{"formula": "AgScSeS", "sg": "R3m", "xc": "r2SCAN", "one-dimensional rms displacement of Ag atoms at 298 K [Å]": 0.207, "one-dimensional rms displacement of Sc atoms at 298 K [Å]": 0.103, "one-dimensional rms displacement of Se atoms at 298 K [Å]": 0.103, "one-dimensional rms displacement of S atoms at 298 K [Å]": 0.098}